DFT results

formula; space group; case; functional; remark; result
MgCa4Se5; R-3m; neutral selenium interstitial (Se_{i}), 40-atom cell, from the pure elements; HSE06; -; ΔEf 1.89 eV
Mg2Si; P4/nmm; (100) slab, 10.3 Å film; PBEsol; -; γ_surf 0.88 J/m2
GdO2; C2/m; -; PBEsol; -; minimum nearest-neighbour distance 1.477 angstrom
ZrTiCrN3; I4mm; (110) slab, 8.7 Å film; BEEF-vdW; doubtful: it includes the strain energy of another functional's geometry; γ_surf 1.06 J/m2